Simulation summary

## WSi2 (C222)
r2SCAN results
volumetric mass density: 9.92 g/cc
E_coh: 6.05 eV/atom
Fermi-level density of states: 0.04 per eV per atom
measured: WSi2 (tetragonal, I4/mmm): density 9.87 g/cm³ (theoretical density)

## Ca4Gd4Ti4Ta3NbO28 (P2/m)
r2SCAN results
volumetric mass density: 6.29 g/cc
decomposition energy ΔEd (compound minus competing phases): 10 meV/atom
E_coh: 6.94 eV/atom

## Zn2SeS (P-4m2, no. 115)
r2SCAN results
volumetric mass density: 4.76 g/cc
decomposition energy ΔEd (compound minus competing phases): 10 meV/atom
E_coh: 3.01 eV/atom

## HgAsP3 (P3m1, no. 156)
r²SCAN+rVV10 results
volumetric mass density: 5.25 g/cc
decomposition energy ΔEd (compound minus competing phases): 66 meV/atom
E_coh: 2.82 eV/atom

## SrCaVMoO6 (Pc)
r2SCAN results
volumetric mass density: 5.25 g/cc
decomposition energy ΔEd (compound minus competing phases): 17 meV/atom
E_coh: 5.96 eV/atom

## InTi2O5 (P2/m, no. 10)
revTPSS results
volumetric mass density: 4.52 g/cc

## chalcopyrite MgSiN2 (I-42d, no. 122)
r²SCAN+rVV10 results
volumetric mass density: 3.17 g/cc
decomposition energy ΔEd (compound minus competing phases): 33 meV/atom
E_coh: 5.45 eV/atom
measured: MgSiN2 (Pna21): density 3.12 g/cm³ (X-ray density, X-ray powder diffraction)

## MgHfS3 (R-3, no. 148)
r2SCAN results
volumetric mass density: 4.77 g/cc
decomposition energy ΔEd (compound minus competing phases): 33 meV/atom
E_coh: 5.11 eV/atom

## KPd2Te2 (I4/mmm, no. 139)
PBEsol results
volumetric mass density: 6.75 g/cc
decomposition energy ΔEd (compound minus competing phases): 84 meV/atom
Fermi-level density of states: 0.55 per eV per atom

## Cs2Ir2AlAs2Se2 (P-4m2, no. 115)
r2SCAN results
volumetric mass density: 6.81 g/cc
decomposition energy ΔEd (compound minus competing phases): 122 meV/atom
E_coh: 4.21 eV/atom
Fermi-level density of states: 0.14 per eV per atom

## Ba2Sr2AsPH2 (P2_1/m, no. 11)
r²SCAN+rVV10 results
volumetric mass density: 4.30 g/cc
decomposition energy ΔEd (compound minus competing phases): 6 meV/atom
E_coh: 3.55 eV/atom

## Be2AlF7 (C2, no. 5)
r2SCAN results
volumetric mass density: 2.85 g/cc
decomposition energy ΔEd (compound minus competing phases): 21 meV/atom
E_coh: 5.36 eV/atom

## Fe3CoSi4 (P3, no. 143)
r2SCAN results
volumetric mass density: 6.51 g/cc
decomposition energy ΔEd (compound minus competing phases): -2 meV/atom
E_coh: 5.01 eV/atom
Fermi-level density of states: 0.20 per eV per atom

## DyZrSb (I4/mmm, no. 139)
r2SCAN results
volumetric mass density: 8.24 g/cc
decomposition energy ΔEd (compound minus competing phases): -6 meV/atom
Fermi-level density of states: 0.94 per eV per atom

## SrZn2Sb2 (P-3m1, no. 164)
r²SCAN+rVV10 results
volumetric mass density: 5.73 g/cc
decomposition energy ΔEd (compound minus competing phases): -34 meV/atom
E_coh: 2.77 eV/atom

## La2MgO4 (Pbcm, no. 57)
r2SCAN results
volumetric mass density: 6.01 g/cc
decomposition energy ΔEd (compound minus competing phases): 59 meV/atom
E_coh: 6.41 eV/atom

## Na2Cr3Hf4Si3O24 (P1, no. 1)
r2SCAN results
volumetric mass density: 4.07 g/cc
E_coh: 6.09 eV/atom

## Fe12O13 (P-1, no. 2)
r²SCAN+U results
volumetric mass density: 5.63 g/cc
decomposition energy ΔEd (compound minus competing phases): 40 meV/atom

## CaLaAs2 (P6_3/mmc, no. 194)
r2SCAN results
volumetric mass density: 4.83 g/cc
decomposition energy ΔEd (compound minus competing phases): 61 meV/atom
E_coh: 4.44 eV/atom

## Sc2GaN3 (Cmc21)
r2SCAN results
volumetric mass density: 4.41 g/cc
decomposition energy ΔEd (compound minus competing phases): 200 meV/atom
E_coh: 5.68 eV/atom

## AgPbF3 (Pnma, no. 62)
r²SCAN+rVV10 results
volumetric mass density: 7.29 g/cc
decomposition energy ΔEd (compound minus competing phases): 87 meV/atom
E_coh: 3.72 eV/atom

## Fe3Co2Ir3 (P4/mmm)
r2SCAN results
volumetric mass density: 14.21 g/cc
E_coh: 5.70 eV/atom
Fermi-level density of states: 0.611 per eV per atom

## NiAs-type PtSb (P6_3/mmc, no. 194)
r2SCAN results
volumetric mass density: 12.57 g/cc
decomposition energy ΔEd (compound minus competing phases): 10 meV/atom
E_coh: 4.52 eV/atom
Fermi-level density of states: 0.43 per eV per atom

## Cu4Sn (R-3m, no. 166)
vdW-DF-cx results
volumetric mass density: 9.19 g/cc
decomposition energy ΔEd (compound minus competing phases): 46 meV/atom
Fermi-level density of states: 0.24 per eV per atom